{"compound": "Te2Se", "space_group": "C2/m", "method": "r2SCAN+rVV10", "net magnetization [μB per atom]": 0.00}
{"compound": "Sn4Cd3BaP8", "space_group": "P-4", "method": "DFT (r2SCAN)", "net magnetization [μB per atom]": 0.00}
{"compound": "Sn4ZnNa2Ge", "space_group": "Cc", "method": "DFT (r2SCAN)", "net magnetization [μB per atom]": 0.00}
{"compound": "W8Hg3Se16", "space_group": "P-3m1", "method": "r2SCAN+rVV10", "net magnetization [μB per atom]": 0.00}